Simulation summary

Cu<sub>2</sub>CdZnO<sub>4</sub> in Pm, monoclinic / PBE / total magnetic moment per atom 0.06 μB per atom
CoZnO<sub>2</sub> in Cm, monoclinic, -2.25% (001) biaxial strain / PBE+U / total magnetic moment per atom 0.00 μB per atom
CrTiHfN3 in Imm2, +1% biaxial strain in the (001) plane / PBEsol / total magnetic moment per atom 0.34 μB per atom
Sr<sub>3</sub>NbV<sub>2</sub>O<sub>9</sub> in P1, triclinic / PBE+U / total magnetic moment per atom 0.20 μB per atom